Computed values

α-PbO2-type germanium dioxide was studied in GGA-PBEsol, where its mean electron mass equals 0.22 electron masses.
SnGeSTe in Pm (+3% uniaxial strain along [010], other dimensions held) was studied in rev-vdW-DF2, where its mean electron mass equals 0.24 electron masses.
Within GGA-PBEsol, triclinic Bi2SbAsS6Se2 in P1, triclinic is found to have a mean electron mass of 0.85 electron masses.
Within HSE06 hybrid DFT, cubic NaBaTiBiO6 in F-43m, cubic (+1% (001) biaxial strain, out-of-plane dimension fixed) (remark: doubtful) is found to have a mean electron mass of 0.34 electron masses.
Within r2SCAN+D3(BJ), triclinic C14H12Cl6Si2 in P-1, triclinic (pressure: 1 GPa) (remark: doubtful: the cell isn't fully relaxed) is found to have a mean electron mass of 2.14 electron masses.
tetragonal Ba2OPo in P4/nmm, tetragonal was studied in r2SCAN meta-GGA, where its mean electron mass equals 0.36 electron masses.
rhombohedral beryllium zinc sulfide Be2Zn5S7 in R3m, rhombohedral was studied in HISS (remark: doubtful), where its mean electron mass equals 0.29 electron masses.
trigonal Ca2Al2S2Se3 in P-3m1, trigonal was studied in r2SCAN+D3(BJ), where its mean electron mass equals 0.24 electron masses.
Within GGA-PBEsol, monoclinic Li2HgGeTe2S2 in C2, monoclinic is found to have a mean electron mass of 0.51 electron masses.
triclinic C12H12N2Te2 in P-1, triclinic (pressure: 6 GPa) was studied in r2SCAN+rVV10, where its mean electron mass equals 0.69 electron masses.
Ca2NbN3 in C2/c (-1% biaxial strain in the (010) plane) was studied in GGA-PBEsol, where its mean electron mass equals 0.99 electron masses.
orthorhombic Mg4SSe2Te in C222, orthorhombic (-0.8% uniaxial deformation along [001]) was studied in r2SCAN meta-GGA, where its mean electron mass equals 0.24 electron masses.